Computed values

cubic ZnS, P substituting for S, net spin moment: 1 μB for charge +2, 0 μB for charge +1
functional: HISS
remark: one charge is never the lowest (negative U); this method missed its lab check
charge-state transition level (+/2+) referenced to the VBM: 0.30 eV
charge-state transition level (+/2+) under the CBM: 3.62 eV

alpha-quartz SiO2 in P3221, S on O's site next to S on O's site, charge +1, spin 1/2, about C2 symmetry, nucleus: Si with 3 O at 1.59 to 1.60 Å and 1 S at 2.13 Å, 2.13 Å from the atom with the most spin, mean of 2 alike
functional: PBEsol on HSE06 geometries
Voronoi atomic spin population ρ: 0.003 electrons

ScF3(100) at its sixfold site, reaction Sc(PMe3)2* + 3 F* → Sc vacancy + ScF3(PMe3)2(g) at a top Sc atom (originally bonded to 6 F), 1.62 nm² cell
functional: rev-vdW-DF2//r2SCAN+rVV10
remark: not checked against measurements; a state may be metastable; includes a rearrangement of the surface; the vacancy's form may be peculiar to r2SCAN+rVV10
ΔE_des of the etch product: 3.23 eV

A-type La₂O₃, N substituting for O next to N substituting for O, charge +1, spin 1/2, on the O site with 6 La at a mean 2.73 Å and the O site with 4 La at a mean 2.39 Å, about Cs symmetry, nucleus: La with 2 N at 2.34 to 2.70 Å and 5 O at 2.35 to 3.01 Å, 2.7 Å from the atom with the most spin, mean of 2 alike
functional: DD-PBE0 on HSE06 geometries
remark: this charge is never the stable one
Voronoi atomic spin population ρ: 0.007 electrons

amorphous Ga2O3, O atom (bonded to 3 Ga; 3.15 Å from the defect) at interstitial H (charge +1; as a hydroxyl; nearest metals Ga at 2.4 Å, Ga at 2.5 Å, Ga at 2.7 Å, Ga at 3.0 Å and Ga at 3.5 Å)
functional: HSE06 on r2SCAN geometries
remark: such values missed their lab check; a learned potential made the glass; includes a lasting rearrangement of the glass
¹⁷O quadrupolar coupling constant C_Q: 6.20 MHz

HCOOH* → CHOH* + O* on acac-precovered Rh(211) (1.7 acac/nm²), 1.78 nm² cell, acac: acetylacetonate
functional: RPBE//rev-vdW-DF2
remark: any barrier to entering the layer is left out
apparent activation barrier, referenced to the gas-phase reactant: 0.90 eV

ZrC in Fm-3m, Li on Zr's site
functional: DFT (r2SCAN)
Bader charge on Li: 0.88 e
atomic magnetic moment of lithium: 0 μ_B
trace of the relaxation volume tensor: -0.7 Å3
closest Li-C contact: 2.45 Å

N replacing O, plus added F, near the interface of an amorphous Al₂O₃ layer on amorphous InGaZnO₄, in the amorphous InGaZnO₄, 6.5 Å away from interface 1
functional: HISS
remark: one site in one model; includes a wider rearrangement of the stack; not checked against measurements
fluorine binding energy (positive when bound, relative to the free atom) for a charge-conserving reaction at q = +2: 3.96 eV

α-Al2O3 in R-3c, Os on Al's site, charge +2, spin 3/2, about C3 symmetry, nucleus: Al with 6 O at 1.84 to 1.98 Å, 3.52 Å from the atom with the most spin, mean of 3 alike
functional: hybrid DFT (HSE06)
remark: the isotropic part lacks core polarization
a_iso(²⁷Al): 1.51 MHz
²⁷Al anisotropic hyperfine constant b (A∥ = a + 2b): 0.60 MHz

4H-SiC in P63mc, Ti on Si's site next to interstitial N, 4H polytype, charge -1, on the Si site with 4 C at 1.88 to 1.89 Å and the C site with 4 Si at 1.88 to 1.90 Å
functional: DFT (r2SCAN)
net atomic charge from Bader analysis for one C atom 1.5 Å from the center of the defect: -1.31 e
mean QTAIM charge q(C) of 2 atoms 2.3 Å from the centre of the defect: -2.55 e
net atomic charge from Bader analysis for one Si atom 2.5 Å from the center of the defect: 2.83 e
Bader charge of one C atom 2.8 Å from the defect center (lower value of the 2 types at that distance): -2.73 e
Bader charge on a single C atom at 2.8 Å from the defect centre, the higher of 2 distinct values there: -2.60 e
mean QTAIM charge q(Si) of 2 atoms 2.8 Å from the centre of the defect: 2.75 e

amorphous-phase GeS₂, one Xe atom, at the limiting aperture of a single model cell, centered 1.48 Å from the closest atom of the undeformed glass, with a nearest contact of 3.29 Å from diffusant Xe to network S
functional: PBE0-D3(BJ) on r2SCAN+rVV10 geometries
remark: not checked against measurements; a learned potential made the glass; the barrier is only a lower bound for its path; the top is approximate, as no saddle converged
energy barrier for permeation from the gas phase to the highest saddle point on the most favourable path through the glass: 1.14 eV
E_TS − E_min for diffusion (TS: highest point of the easiest path through the glass, min: lowest-energy site): 1.32 eV

amorphous Si2N2O, reaction Si-N + HCl → Si-Cl + H-N of one molecule with one Si-N bond, at one 1.87 Å bond picked for a low product, with the attacked Si bonded to 1 O and 3 N, and the leaving N to 3 Si at angles of 89° and 153° to the bond, before the molecule comes
functional: r2SCAN+rVV10
remark: a learned potential made the glass
q_Bader(attacked Si): 3.10 e
net atomic charge of the leaving N from Bader analysis: -2.27 e

hexagonal ruthenium in P63/mmc, Cl-F pair (both atoms off-center substitutionals on Ru sites), 96-atom supercell, d(Cl–F) = 2.42 Å, site separation 2.65 Å, no common host neighbours, Cl coordinated by 4 Ru, F by 2 Ru
functional: DFT (r2SCAN)
V_rel(pair) − ΣV_rel(isolated defects): -0.2 Å3
maximum host-atom displacement: 0.10 Å
Bader charge on Cl: -0.45 e
closest Cl-Ru contact: 2.33 Å
off-centre shift of chlorine relative to its lattice site: 0.63 Å
Bader charge on F: -0.67 e

fluorinated wurtzite ZnO(101̄0) with 11.9 F per nm², Mo atom (bonded to 6 F, and to O of the surface) of intact adsorbed MoF6, at a coverage of 0.75/nm²
functional: r2SCAN ΔSCF on r2SCAN+rVV10 geometries
remark: not checked against measurements; the surface is metastable, as it has a lower form; partly dissociated, with a bond stretched by over 18%; at best metastable, as a reacted form is lower; a bond of the surface opens; less sure, as electrons probably drifted into a level that the hole pulls down; less sure for a transition metal in a compound
Mo 3d5/2 chemical shift referenced to the molybdenum atom bonded to 6 F in the free MoF₆ molecule: -2.57 eV
core-hole screening part of the Mo 3d5/2 CLS relative to Mo coordinated to 6 F in an isolated MoF₆ molecule: -1.95 eV

fluorinated monoclinic HfO2(-111), with 18.3 F per nm², one impact of a neutral 25 eV Ar atom, incident at 30° from the normal, on a line that passes 1.02 Å from F 1.2 Å above the top and 1.97 Å from F 1.0 Å above the top, slab at 0 K, at the moment of the greatest force on the projectile
functional: DFT (r2SCAN)
remark: not checked against measurements; one trajectory, not a mean
potential energy referenced to the undisturbed surface and a distant projectile: 6.81 eV

transformation of NH₂OH plus Ge(SiH₃)₄ into Ge(ONH₂)(SiH₃)₃ plus SiH₄ under aqueous conditions, 1 molar in pure water, molecules treated as undissociated, explicit solvent omitted
functional: DLPNO-CCSD(T)/CBS//B3LYP-D4 plus ωB97M-V/SMD solvation
remark: checked against only a few measurements
ΔG_rxn at 25 °C: 27.2 kJ mol⁻¹